According to HSE06 hybrid DFT, O-deficient site (V_O) with added F close to the a-HfO2/a-SiO2 interface (2.7 Å into the amorphous HfO2 from interface 1) (remark: one site in one model; shallow levels aren't counted; includes a wider rearrangement of the stack) has a lowest-formation-energy charge state with the Fermi level at the valence band edge of amorphous HfO2 of 1 e and a defect charge state with the Fermi level at the conduction band edge of amorphous HfO2 of -1 e.
According to HSE06 hybrid DFT, an O vacancy near the interface of amorphous HfO2 on amorphous Al2O3 (4.1 Å into the amorphous HfO2 from interface 1, at a site bonded to 3 Hf) (remark: one site in one model; shallow levels aren't counted; a lower structure may be missing) has a lowest-formation-energy charge state with the Fermi level at the valence band edge of amorphous HfO2 of 2 e and a defect charge state with the Fermi level at the conduction band edge of amorphous HfO2 of -2 e.